Calculated properties

[r2SCAN] triclinic Li2K2GeO4 in P-1, #2: average partial charge on potassium by Bader partitioning = 0.84 e, average partial charge on lithium by Bader partitioning = 0.88 e, average partial charge on germanium by Bader partitioning = 2.35 e, average partial charge on oxygen by Bader partitioning = -1.45 e
[r2SCAN] tetragonal Zn9Co2Sr in I41/amd, #141: average partial charge on strontium by Bader partitioning = 1.36 e, average partial charge on cobalt by Bader partitioning = -0.28 e, average partial charge on zinc by Bader partitioning = -0.09 e
[r2SCAN] La8Co3Au2 in C2/m: average partial charge on lanthanum by Bader partitioning = 1.03 e, average partial charge on cobalt by Bader partitioning = -1.58 e, average partial charge on gold by Bader partitioning = -1.74 e
[r2SCAN] MoPd3Pt4 in I4/mmm: average partial charge on molybdenum by Bader partitioning = 1.28 e, average partial charge on palladium by Bader partitioning = 0.02 e, average partial charge on platinum by Bader partitioning = -0.33 e
[r2SCAN] monoclinic Sn4Ni2La3 in C2/m, #12: average partial charge on lanthanum by Bader partitioning = 1.38 e, average partial charge on nickel by Bader partitioning = -0.52 e, average partial charge on tin by Bader partitioning = -0.78 e
[r2SCAN+rVV10] Ba5Mg2Sb5F in Cmcm: average partial charge on barium by Bader partitioning = 1.33 e, average partial charge on magnesium by Bader partitioning = 1.48 e, average partial charge on antimony by Bader partitioning = -1.75 e, average partial charge on fluorine by Bader partitioning = -0.88 e
[r2SCAN+U] monoclinic W2CeTlO8 in C2/c, #15: average partial charge on thallium by Bader partitioning = 0.85 e, average partial charge on cerium by Bader partitioning = 2.26 e, average partial charge on tungsten by Bader partitioning = 3.13 e, average partial charge on oxygen by Bader partitioning = -1.17 e
[r2SCAN] orthorhombic TiLi3F8 in Cmcm, #63: average partial charge on lithium by Bader partitioning = 0.92 e, average partial charge on titanium by Bader partitioning = 2.57 e, average partial charge on fluorine by Bader partitioning = -0.67 e
[r2SCAN] triclinic IrAg7F12 in P-1, #2: average partial charge on silver by Bader partitioning = 0.85 e, average partial charge on iridium by Bader partitioning = 2.12 e, average partial charge on fluorine by Bader partitioning = -0.68 e
[r2SCAN] LaVSi in P4/nmm: average partial charge on lanthanum by Bader partitioning = 1.08 e, average partial charge on vanadium by Bader partitioning = 0.68 e, average partial charge on silicon by Bader partitioning = -1.76 e
[r2SCAN] MnAg4Au5 in P4/mmm: average partial charge on manganese by Bader partitioning = 1.04 e, average partial charge on silver by Bader partitioning = 0.21 e, average partial charge on gold by Bader partitioning = -0.37 e
[r2SCAN+rVV10] monoclinic Ga2CdTe2Se2 in C2, #5: average partial charge on cadmium by Bader partitioning = 0.69 e, average partial charge on gallium by Bader partitioning = 0.88 e, average partial charge on tellurium by Bader partitioning = -0.47 e, average partial charge on selenium by Bader partitioning = -0.75 e
[r2SCAN] tetragonal FeYLa2Ca in P4/mmm, #123: average partial charge on calcium by Bader partitioning = 0.95 e, average partial charge on lanthanum by Bader partitioning = 0.44 e, average partial charge on yttrium by Bader partitioning = 0.40 e, average partial charge on iron by Bader partitioning = -2.12 e
[r2SCAN] tetragonal BiPd14Ca in P4/mmm, #123: average partial charge on calcium by Bader partitioning = 1.32 e, average partial charge on palladium by Bader partitioning = -0.14 e, average partial charge on bismuth by Bader partitioning = 0.69 e
[r2SCAN+U] trigonal PuAgRbCl6 in P-31c, #163: average partial charge on rubidium by Bader partitioning = 0.90 e, average partial charge on silver by Bader partitioning = 0.65 e, average partial charge on plutonium by Bader partitioning = 2.31 e, average partial charge on chlorine by Bader partitioning = -0.64 e
[r2SCAN] monoclinic AuMgF6 in C2/c, #15: average partial charge on magnesium by Bader partitioning = 1.80 e, average partial charge on gold by Bader partitioning = 1.96 e, average partial charge on fluorine by Bader partitioning = -0.63 e
[r2SCAN] tetragonal IrRhSrP2 in I-4m2, #119: average partial charge on strontium by Bader partitioning = 1.43 e, average partial charge on rhodium by Bader partitioning = -0.17 e, average partial charge on iridium by Bader partitioning = -0.46 e, average partial charge on phosphorus by Bader partitioning = -0.40 e
[r2SCAN] hexagonal NiFe in P63/mmc, #194: average partial charge on iron by Bader partitioning = 0.22 e, average partial charge on nickel by Bader partitioning = -0.22 e
[r2SCAN] trigonal BiYTeO6 in P-31c, #163: average partial charge on yttrium by Bader partitioning = 2.27 e, average partial charge on bismuth by Bader partitioning = 2.08 e, average partial charge on tellurium by Bader partitioning = 3.41 e, average partial charge on oxygen by Bader partitioning = -1.29 e
[r2SCAN] rhombohedral CuCo8Sc3 in R3m, #160: average partial charge on scandium by Bader partitioning = 1.50 e, average partial charge on cobalt by Bader partitioning = -0.54 e, average partial charge on copper by Bader partitioning = -0.23 e
[r2SCAN] Pr3Ni2Ga2 in Pbcm: average partial charge on praseodymium by Bader partitioning = 1.19 e, average partial charge on nickel by Bader partitioning = -0.87 e, average partial charge on gallium by Bader partitioning = -0.92 e
[r2SCAN] tetragonal In2ZrSc9 in P4/mmm, #123: average partial charge on scandium by Bader partitioning = 0.83 e, average partial charge on zirconium by Bader partitioning = -2.43 e, average partial charge on indium by Bader partitioning = -2.36 e
[r2SCAN+rVV10] rhombohedral rubidium bisulfide in R3m, #160: average partial charge on rubidium by Bader partitioning = 0.82 e, average partial charge on hydrogen by Bader partitioning = -0.13 e, average partial charge on sulfur by Bader partitioning = -0.69 e
[r2SCAN] rhombohedral Zn7Pd2Y3 in R-3m, #166: average partial charge on yttrium by Bader partitioning = 1.56 e, average partial charge on palladium by Bader partitioning = -0.84 e, average partial charge on zinc by Bader partitioning = -0.43 e